Simulation summary

When BaSr4Te5 [I4/mmm, no. 139] is calculated with r2SCAN+rVV10, the DOS effective mass md* of the conduction band is 0.62 m₀, the electron effective density of states (Nc) at 300 K is 1.2e+19 per cm³, the energy separation to the next conduction band is 0.23 eV, the effective mass of holes is 0.67 m₀, the hole DOS mass mdh is 1.3 m₀ and the effective density of states for holes at T = 300 K is 3.8e+19 per cm³.